Task: estimate the r2SCAN+rVV10 result for the reaction N2H4 → NHNH2* + H* (dissociative adsorption) on pristine α-quartz SiO2(0001) reconstructed to close the surface with siloxane bridges (1.44 nm² cell) (remark: the saddle covers only part of the step; the saddle may be that of another motion; charges from the smooth valence density).
Answer: Bader charge of the reacting Si atom at the transition state 3.21 e, Bader charge of the reacting O atom at the transition state -1.52 e, Bader charge of the reacting N atom at the transition state -1.19 e and Bader charge of the reacting H atom at the transition state 0.69 e